Q: What does r²SCAN+rVV10 give for a 2-atom Ti nanocluster on the CH3-capped Si(111) surface, one CH3 per top Si atom (remark: this method missed its lab check; reactions weren't searched for, so a lower one may exist)?
A: The energy of the configuration with broken surface bonds relative to the lowest-energy intact one is -2.30 eV.

Task: estimate the r²SCAN+rVV10 result for a 5-atom Nb cluster on α-cristobalite SiO2(101) with 2.4 OSiMe3 and 2.4 OH per nm² (remark: this method missed its lab check; reactions weren't searched for, so a lower one may exist).
Answer: energy of the configuration with broken surface bonds relative to the lowest-energy intact one -3.35 eV

Task: estimate the r²SCAN+rVV10 result for a 3-atom Fe cluster on a free monolayer of MoS2, with one top S in 16 missing (remark: this method missed its lab check; reactions weren't searched for, so a lower one may exist).
Answer: energy of the configuration with broken surface bonds relative to the lowest-energy intact one -0.97 eV

Q: What does DFT-PBEsol give for a Ru cluster with 5 atoms on θ-TaN(0001), the next N sites being fully occupied by NH (remark: an idealized termination; the same calculation in r2SCAN+rVV10 missed its lab check; reactions weren't searched for, so a lower one may exist)?
A: The energy of the configuration with broken surface bonds relative to the lowest-energy intact one is -1.29 eV.

Q: What does r²SCAN+rVV10 give for Pd_6 on ML 1T-HfS2 (remark: this method missed its lab check; reactions weren't searched for, so a lower one may exist)?
A: The energy of the configuration with broken surface bonds relative to the lowest-energy intact one is -0.02 eV.

Task: estimate the r²SCAN+rVV10 result for Pd_6 cluster on TiN(111) with F at 100% of the next-layer N sites (remark: an idealized termination; this method missed its lab check; reactions weren't searched for, so a lower one may exist).
Answer: energy of the configuration with broken surface bonds relative to the lowest-energy intact one -0.21 eV